Calculations on the gas-phase reaction SnMe3(OiPr) → SnMe3(OH) + propene with ωB97M(2)//PBE0-D3(BJ) (remark: not checked against measurements) yield a reaction enthalpy at 298 K of 62.3 kJ/mol. Calculations on the reactant complex of the gas-phase abstraction MoO2Br2 + H → MoO2Br + HBr (doublet) with ωB97X-D3(BJ) yield a r(Mo–Br) of the scissile bond of 2.49 Å, a Mo-Br MBO (bond broken on reaction) of 0.76, a d(H–Br) for the bond formed by the reaction of 1.88 Å and a H–Br Mayer BO (bond made in the reaction) of 0.32. With rev-vdW-DF2, we obtain for the bond-breaking step that turns adsorbed AlH(CH₃)Cl into adsorbed AlH(CH₃) plus chlorine adatom on Al/Ir-terminated IrAl(110) (remark: this method puts whole depositions too far uphill; a bond is so stretched that an adsorbate may be little more than its pieces) a reaction energy for separately adsorbed reactants and products of 0.23 eV. With vdW-DF2, we obtain for atomic N adsorbed on TiN(111), with a full layer of O in the places of the next N (coverage 1.08 per nm²) (remark: an idealized termination; a bond of the surface opens) a length of the shortest adsorbate-to-surface N-Ti bond of 2.02 Å. With detailed balance with unit sticking on RPBE//rev-vdW-DF2, we obtain for MoI₃ on Si-terminated h-MoSi₂(101̄1) (remark: the same calculation in rev-vdW-DF2 missed its lab check on binding energies; the surface itself rearranges; some starts fell apart, so it may be short-lived) a log10(k_d/s⁻¹) for desorption at 200 °C of -7.8, a log10(k_d/s⁻¹) for desorption at 300 °C of -3.2 and a log10(k_d/s⁻¹) for desorption at 400 °C of 0.0. With transition-state theory on rev-vdW-DF2//r2SCAN+rVV10, we obtain for the ligand transfer O* + PCl3 → O-PCl2* + Cl*, which hands Cl to a top Si atom (originally bonded to 4 O) on a-SiO₂ carrying 1.4 free OH nm⁻² (1.45 nm² cell) (remark: not checked against measurements; one patch of a glass that a learned potential made; the site is in a strained three-membered ring; the surface is metastable, as it has a lower form) a log10 of the rate in s⁻¹ at which a free site reacts over the barrier with the gas at 1 Torr, 150 °C of -11.6, a log10 of the rate in s⁻¹ at which a free site reacts over the barrier with the gas at 1 Torr, 250 °C of -9.3, a log10 of the rate in s⁻¹ at which a free site reacts over the barrier with the gas at 1 Torr, 350 °C of -7.7, a base-10 logarithm of the forward rate constant in s⁻¹ at 150 °C, with the adsorbed state as the initial state of -4.7, a base-10 logarithm of the forward rate constant in s⁻¹ at 250 °C, with the adsorbed state as the initial state of -1.6 and a base-10 logarithm of the forward rate constant in s⁻¹ at 350 °C, with the adsorbed state as the initial state of 0.5. Calculations on an O atom (neighbours Ga at 1.86 Å (which has 5 O), Ga at 1.88 Å (3 O), In at 2.08 Å (5 O); 3.38 Å from the defect) at an O vacancy holding one H (charge 0; as H on metal; the missing O was bonded to 1 In, 1 Ga and 1 Zn; nearest metals Ga at 1.7 Å, In at 1.8 Å, Zn at 2.1 Å, Ga at 3.5 Å and Zn at 3.6 Å) in amorphous oxide with a metal composition of In:Ga:Zn = 1:4:1 with HSE06 on r2SCAN geometries (remark: not checked against measurements; a learned potential made the glass; it may ionize in a larger cell; this form is never the stable one in HSE06) yield an A_iso(¹⁷O) of -42.2 MHz, a principal value of A(¹⁷O) with the smallest magnitude of -34.3 MHz, an intermediate-magnitude principal value of the ¹⁷O hyperfine tensor of -34.6 MHz and a largest-magnitude principal component of the oxygen-17 hyperfine interaction of -57.7 MHz. With ωB97M-V//PBE0-D3(BJ), we obtain for gaseous NO a ground-state 2S+1 of 2. Calculations on the aqueous reaction H2O + Zr(OH)3(NHZr(OH)3) → Zr(OH)3(NH2) + Zr(OH)4 (undissociated molecules at 1 mol/L in pure water, no explicit solvent) with DLPNO-CCSD(T)/CBS//B3LYP-D4 plus ωB97M-V/SMD solvation (remark: checked against only a few measurements) yield a change in Gibbs energy on reaction at 25 °C of -74.9 kJ/mol. With PBE0-D3(BJ)/SMD//B3LYP-D4, we obtain for the aqueous cleavage of the Si-O bond of Si(OH)2-O in the ring Si(OH)2O(SiH2O) (a cluster model of strained SiO2) by water (helped by H3PO4) (3 further explicit waters, etchant at 1 mol/L, associative path) (remark: this method missed its lab check) a reactant-complex free energy at 25 °C, referenced to the free reactants of 12.0 kJ/mol, a ΔG‡(TS1) vs. separated reactants (Si–O formation, 25 °C) of 34.3 kJ/mol, a free energy of the adduct intermediate relative to the isolated reactants at 25 °C of 17.8 kJ/mol and a ΔG of the product complex vs. separated reactants (25 °C) of -86.6 kJ/mol. Calculations on a 4-atom Au cluster on Ru(0001), with a full layer of H in fcc hollows (lowest form found, unreacted with the surface) with DFT (PBEsol) (remark: the same calculation in r2SCAN+rVV10 missed its lab check) yield a formation energy per atom with respect to bulk metal of 0.81 eV and a binding energy per atom relative to free atoms (positive = bound) of 2.93 eV. Calculations on the (101) surface of Al3Ta in I4/mmm (outer planes as cut: Al/Al/Al/Ta at depths of 0.0/0.9/1.8/2.6 Å, axes: 3.8 × 3.8 × 8.6 Å) with rev-vdW-DF2 (remark: not checked against measurements) yield an E_surf (at mid-range chemical potentials) of 1.74 J/m^2, an E_surf (Al-poor limit) of 1.99 J/m^2 and an E_surf (Al-rich limit) of 1.50 J/m^2.